{"formula": "Hf4CrN3", "sg": "P63/mmc", "xc": "MACE-MPA-0 (machine-learned potential)", "formation enthalpy [eV/atom]": -1.23}
{"formula": "La8Ir3", "sg": "R-3", "case": "(0001) surface, 8.1 Å film", "xc": "mTASK", "work function [eV]": 1.32}
{"formula": "RhAg7", "sg": "No. 225", "case": "neutral Rh vacancy, 32 atoms/cell", "xc": "DFT (r2SCAN)", "mean radial displacement of the defect's first coordination shell (positive outward) [angstrom]": -0.002, "displacement d_max of the most displaced host atom [angstrom]": 0.003}
{"formula": "Ca2Pt3InGa4", "sg": "No. 115", "case": "neutral Pt vacancy (8-fold site), 30-atom supercell, referenced to the pure elements", "xc": "rev-vdW-DF2", "remark": "doubtful: it includes the strain energy of another functional's geometry", "defect formation enthalpy ΔHf [eV]": 1.68}
{"formula": "PtV2Te6", "case": "neutral Te vacancy (next to 1 Pt and 2 V) in a sheet, 27 atoms/cell", "xc": "DFT (r2SCAN)", "remark": "doubtful", "total spin magnetic moment of the cell [μB]": 9.555}
{"formula": "TaNi4Al5(101) surface", "sg": "No. 123", "case": "11.2 Å thick layer", "xc": "HISS+SOC", "electronic density of states near the Fermi level (within about 0.2 eV) [states/eV per atom]": 0.295}
{"formula": "La3Pd2NiSn3(10-10) surface", "sg": "No. 189", "case": "6.6 Å thick layer", "xc": "optPBE-vdW", "remark": "doubtful: it includes the strain energy of another functional's geometry", "surface energy per unit area [J m⁻²]": 1.14}
{"formula": "Cu2ZnGeSTe3", "sg": "No. 8", "case": "Hg at the Zn position, 1 of 4 replaced", "xc": "BEEF-vdW", "electronic density of states near the Fermi level (within about 0.4 eV) [states/eV per atom]": 0.151}
{"formula": "alpha-TiPd", "case": "Cu at the Pd position, 1 of 16 replaced", "xc": "BEEF-vdW", "electronic density of states near the Fermi level (within about 0.4 eV) [states/eV per atom]": 1.299}
{"formula": "Mn2CuAs2O8(001) surface", "sg": "No. 2", "case": "12.3 Å thick layer", "xc": "hybrid DFT (HSE06)", "magnetic moment [μB per atom]": 0.85}
{"formula": "ordered BeSi0.5Ge0.5P0.5Sb0.5As", "sg": "No. 1", "xc": "DFT (PBEsol)", "formation enthalpy [eV/atom]": -0.10}
{"formula": "Zr2VCN2", "sg": "No. 44", "xc": "DFT (PBEsol)", "formation enthalpy [eV/atom]": -1.34}
{"formula": "Mg2PbS3", "case": "(11-20) film, about 8 Å thick (on the ordered crystal's own axes), with Hg for the outermost Pb", "xc": "DFT (PBEsol)", "average nearest-neighbor distance [angstrom]": 2.444, "thickness d from the bottommost to the topmost atom [angstrom]": 6.850, "dNN between a substituted site and the rest of the film [angstrom]": 2.312}
{"formula": "Hf2Zr6ON", "sg": "No. 225", "xc": "HSE12", "electronic density of states near the Fermi level (within about 0.4 eV) [states/eV per atom]": 0.557}
{"formula": "RhNi4CuAl6", "sg": "No. 38", "case": "neutral H in an interstitial position, 24-atom supercell, referenced to the pure elements", "xc": "MACE-MPA-0 (machine-learned potential)", "defect formation enthalpy ΔHf [eV]": 0.77}
{"formula": "TaAgS2(10-10) surface", "sg": "No. 194", "case": "5.7 Å thick layer", "xc": "hybrid DFT (HSE06)", "theoretical band gap Eg [eV]": 0.00}